Computed values

PBEsol predicts that GdYIn2Al4 (P4/mmm) (2 + 2 superlattice) has a mean density of states in a window of roughly ±0.4 eV centred on E_F of 0.414 states/eV per atom, a spin polarization near the Fermi level of -13.95 % and a largest local magnetic moment (spin contribution) of 7.011 μ_B.
SCAN gives Ca2PdIrIn (Pmmm) (m/n superlattice, m = 1, n = 1) a mean density of states in a window of roughly ±0.4 eV centred on E_F of 0.425 states/eV per atom.
vdW-DF3-opt2 gives Hf2IrPdSi2 (Pmc2_1) (m/n superlattice, m = 1, n = 1) a mean density of states in a window of roughly ±0.4 eV centred on E_F of 0.519 states/eV per atom.
PBEsol gives La2PdPtGe4 (Amm2) (1 + 1 superlattice) a mean density of states in a window of roughly ±0.4 eV centred on E_F of 0.392 states/eV per atom.